Simulation summary

formula & symmetry & system & functional & remark & E_ads(dissociated NH3, adjacent fragments, MLIP//MLIP) [eV] \\
\hline
CuGeSr & P6_3/mmc & (10-12)-oriented surface & PET-MAD, on structures that it relaxed and DFT didn't & on (10−12), nearest to Cu and Ge & -1.07 \\